Calculated properties

[HSE06] Ag₄CuSe₈Sn₃ [C2/m]: sizes of the largest moments within atomic spheres (Cu) = 0.33 μB
[r2SCAN] Bi₂PTi₄ [I4/mcm]: plasma frequency = 2.26 eV, rms Fermi velocity = 2.21 ×10⁵ m/s, resistivity times mean free path = 23.5 ×10⁻¹⁶ Ω m², lowest plasma frequency = 1.92 eV, highest plasma frequency = 2.81 eV, resistivity times mean free path along best axis = 16.0 ×10⁻¹⁶ Ω m²
[HSE06] C₁₄H₆Cl₂CuN₂O₈ [P1̄]: computed least direct gap = 3.56 eV
[r2SCAN] Sr2Pt4GaSb3 [P-4m2]: computed band gap with spin-orbit coupling = 0.00 eV